Task: estimate the HSE06 on r2SCAN geometries result for a Ga atom (bonded to 4 O; 3.91 Å from the defect) at interstitial H (charge +1; as a hydroxyl; nearest metals In at 2.6 Å, Zn at 2.7 Å, Zn at 2.7 Å, Zn at 2.7 Å and Ga at 3.3 Å) in low-density amorphous structure of InGaZnO₄ at 5.24 grams per cubic centimetre (remark: such values missed their lab check; a learned potential made the glass).
Answer: ⁷¹Ga C_Q 14.1 MHz